Calculated properties

Conduction electrons in lithium tellurate (space group P4₁22, tetragonal) was studied in HSE06 + spin-orbit coupling, where its thermoelectric power (TEP) at 600 K with doping of 1e+18 per cubic centimetre equals -521 μV/K, its thermoelectric power (TEP) at 600 K with doping of 1e+19 per cubic centimetre equals -324 μV/K, its thermoelectric power (TEP) at 600 K with doping of 1e+20 per cubic centimetre equals -145 μV/K and its thermoelectric power (TEP) at 600 K with doping of 1e+21 per cubic centimetre equals -38 μV/K.
Within r²SCAN + spin-orbit coupling, electrons in KAg2PS4 (space group I-42m) is found to have a thermoelectric power (TEP) at 600 K with doping of 1e+18 per cubic centimetre of -414 μV/K, a thermoelectric power (TEP) at 600 K with doping of 1e+19 per cubic centimetre of -223 μV/K and a thermoelectric power (TEP) at 600 K with doping of 1e+20 per cubic centimetre of -80 μV/K.
Within r²SCAN + spin-orbit coupling, conduction electrons in calcium metavanadate (space group C2/m, monoclinic) (remark: The electrons are so heavy that they may hop rather than move in bands, which the calculation assumes) is found to have a thermoelectric power (TEP) at 600 K with doping of 1e+18 per cubic centimetre of -884 μV/K, a thermoelectric power (TEP) at 600 K with doping of 1e+19 per cubic centimetre of -686 μV/K, a thermoelectric power (TEP) at 600 K with doping of 1e+20 per cubic centimetre of -487 μV/K and a thermoelectric power (TEP) at 600 K with doping of 1e+21 per cubic centimetre of -288 μV/K.
Hole carriers in S₃SeZn₄ (space group P-43m, cubic) was studied in HSE06 + spin-orbit coupling, where its thermoelectric power (TEP) at 600 K with doping of 1e+18 per cubic centimetre equals 645 μV/K, its thermoelectric power (TEP) at 600 K with doping of 1e+19 per cubic centimetre equals 448 μV/K, its thermoelectric power (TEP) at 600 K with doping of 1e+20 per cubic centimetre equals 260 μV/K and its thermoelectric power (TEP) at 600 K with doping of 1e+21 per cubic centimetre equals 114 μV/K.
Conduction electrons in Bi₂Rh₃S₂ (space group C2/m, monoclinic) was studied in r²SCAN + spin-orbit coupling (remark: The undoped crystal's own electrons and holes change the coefficient by 10 μV/K or more up to 10²¹ per cm³ at 300 K, up to 10²¹ at 600 K and up to 10²¹ at 900 K, and the second set's often at heavier doping and lower temperature too. Those values, of which some even have their sign reversed, hang on the overlap, and on giving electrons and holes the same relaxation time. r2SCAN can close a real gap), where its thermoelectric power (TEP) at 600 K with doping of 1e+18 per cubic centimetre equals 4 μV/K, its thermoelectric power (TEP) at 600 K with doping of 1e+19 per cubic centimetre equals 4 μV/K, its thermoelectric power (TEP) at 600 K with doping of 1e+20 per cubic centimetre equals 5 μV/K and its thermoelectric power (TEP) at 600 K with doping of 1e+21 per cubic centimetre equals 5 μV/K.
Within HSE06 + spin-orbit coupling, conduction electrons in rubidium phosphinate (space group Pnma, orthorhombic) is found to have a thermoelectric power (TEP) at 600 K with doping of 1e+18 per cubic centimetre of -677 μV/K, a thermoelectric power (TEP) at 600 K with doping of 1e+19 per cubic centimetre of -479 μV/K, a thermoelectric power (TEP) at 600 K with doping of 1e+20 per cubic centimetre of -284 μV/K and a thermoelectric power (TEP) at 600 K with doping of 1e+21 per cubic centimetre of -110 μV/K.
Conduction electrons in NbO₆SrV (space group P3, trigonal) was studied in r²SCAN + spin-orbit coupling (remark: The electrons are so heavy that they may hop rather than move in bands, which the calculation assumes), where its thermoelectric power (TEP) at 600 K with doping of 1e+18 per cubic centimetre equals -868 μV/K, its thermoelectric power (TEP) at 600 K with doping of 1e+19 per cubic centimetre equals -670 μV/K, its thermoelectric power (TEP) at 600 K with doping of 1e+20 per cubic centimetre equals -471 μV/K and its thermoelectric power (TEP) at 600 K with doping of 1e+21 per cubic centimetre equals -272 μV/K.
Hole carriers in Ba₂MoO₆Zn (space group Fm-3m, cubic) was studied in HSE06 + spin-orbit coupling, where its thermoelectric power (TEP) at 600 K with doping of 1e+18 per cubic centimetre equals 856 μV/K, its thermoelectric power (TEP) at 600 K with doping of 1e+19 per cubic centimetre equals 658 μV/K, its thermoelectric power (TEP) at 600 K with doping of 1e+20 per cubic centimetre equals 460 μV/K and its thermoelectric power (TEP) at 600 K with doping of 1e+21 per cubic centimetre equals 263 μV/K.
Electrons in La4TiO4Se4 (space group C2/m) was studied in HSE06 + spin-orbit coupling, where its thermoelectric power (TEP) at 600 K with doping of 1e+18 per cubic centimetre equals -645 μV/K, its thermoelectric power (TEP) at 600 K with doping of 1e+19 per cubic centimetre equals -446 μV/K, its thermoelectric power (TEP) at 600 K with doping of 1e+20 per cubic centimetre equals -245 μV/K and its thermoelectric power (TEP) at 600 K with doping of 1e+21 per cubic centimetre equals -28 μV/K.
Hole carriers in MgO₅SiTi (space group Cc, monoclinic) was studied in r²SCAN + spin-orbit coupling (remark: The holes are so heavy that they may hop rather than move in bands, which the calculation assumes), where its thermoelectric power (TEP) at 600 K with doping of 1e+18 per cubic centimetre equals 830 μV/K, its thermoelectric power (TEP) at 600 K with doping of 1e+19 per cubic centimetre equals 632 μV/K, its thermoelectric power (TEP) at 600 K with doping of 1e+20 per cubic centimetre equals 434 μV/K and its thermoelectric power (TEP) at 600 K with doping of 1e+21 per cubic centimetre equals 236 μV/K.
Within HSE06 + spin-orbit coupling, conduction electrons in CdO₂Rb₂ (space group Pbcn, orthorhombic) is found to have a thermoelectric power (TEP) at 600 K with doping of 1e+18 per cubic centimetre of -460 μV/K, a thermoelectric power (TEP) at 600 K with doping of 1e+19 per cubic centimetre of -266 μV/K and a thermoelectric power (TEP) at 600 K with doping of 1e+20 per cubic centimetre of -102 μV/K.
Conduction electrons in Mo₃S₄Se₄W (space group P3m1, trigonal) was studied in r²SCAN + spin-orbit coupling (remark: The undoped crystal's own electrons and holes change the coefficient by 10 μV/K or more up to 10¹⁸ per cm³ at 600 K and up to 10¹⁹ at 900 K, and the second set's often at heavier doping and lower temperature too. Those values hang on the gap, and on giving electrons and holes the same relaxation time. r2SCAN usually makes a gap too narrow. HSE06 gives these bands a gap of 0.90 eV), where its thermoelectric power (TEP) at 600 K with doping of 1e+18 per cubic centimetre equals -498 μV/K, its thermoelectric power (TEP) at 600 K with doping of 1e+19 per cubic centimetre equals -338 μV/K, its thermoelectric power (TEP) at 600 K with doping of 1e+20 per cubic centimetre equals -146 μV/K and its thermoelectric power (TEP) at 600 K with doping of 1e+21 per cubic centimetre equals -69 μV/K.
Hole carriers in FeP₃ (space group P-1, triclinic) was studied in r²SCAN + spin-orbit coupling (remark: The undoped crystal's own electrons and holes change the coefficient by 10 μV/K or more up to 10¹⁸ per cm³ at 600 K and up to 10¹⁹ at 900 K, and the second set's often at heavier doping and lower temperature too. Those values, of which some even have their sign reversed, hang on the gap, and on giving electrons and holes the same relaxation time. r2SCAN usually makes a gap too narrow), where its thermoelectric power (TEP) at 600 K with doping of 1e+18 per cubic centimetre equals 711 μV/K, its thermoelectric power (TEP) at 600 K with doping of 1e+19 per cubic centimetre equals 538 μV/K, its thermoelectric power (TEP) at 600 K with doping of 1e+20 per cubic centimetre equals 341 μV/K and its thermoelectric power (TEP) at 600 K with doping of 1e+21 per cubic centimetre equals 158 μV/K.
Hole carriers in monoclinic distrontium silicate was studied in r²SCAN + spin-orbit coupling (remark: The holes are so heavy that they may hop rather than move in bands, which the calculation assumes), where its thermoelectric power (TEP) at 600 K with doping of 1e+18 per cubic centimetre equals 791 μV/K, its thermoelectric power (TEP) at 600 K with doping of 1e+19 per cubic centimetre equals 593 μV/K, its thermoelectric power (TEP) at 600 K with doping of 1e+20 per cubic centimetre equals 395 μV/K and its thermoelectric power (TEP) at 600 K with doping of 1e+21 per cubic centimetre equals 201 μV/K.
Within r²SCAN + spin-orbit coupling, electrons in Cu3NbTe3Se (space group R3m) (remark: The undoped crystal's own electrons and holes change the coefficient by 10 μV/K or more up to 10¹⁸ per cm³ at 900 K, and the second set's often at heavier doping and lower temperature too. Those values hang on the gap, and on giving electrons and holes the same relaxation time. r2SCAN usually makes a gap too narrow. HSE06 gives these bands a gap of 1.40 eV) is found to have a thermoelectric power (TEP) at 600 K with doping of 1e+18 per cubic centimetre of -689 μV/K, a thermoelectric power (TEP) at 600 K with doping of 1e+19 per cubic centimetre of -491 μV/K, a thermoelectric power (TEP) at 600 K with doping of 1e+20 per cubic centimetre of -295 μV/K and a thermoelectric power (TEP) at 600 K with doping of 1e+21 per cubic centimetre of -115 μV/K.
Within r²SCAN + spin-orbit coupling, electrons in C6H5NO7PbS (space group P-1) (remark: The electrons are so heavy that they may hop rather than move in bands, which the calculation assumes) is found to have a thermoelectric power (TEP) at 600 K with doping of 1e+18 per cubic centimetre of -742 μV/K, a thermoelectric power (TEP) at 600 K with doping of 1e+19 per cubic centimetre of -544 μV/K, a thermoelectric power (TEP) at 600 K with doping of 1e+20 per cubic centimetre of -345 μV/K and a thermoelectric power (TEP) at 600 K with doping of 1e+21 per cubic centimetre of -143 μV/K.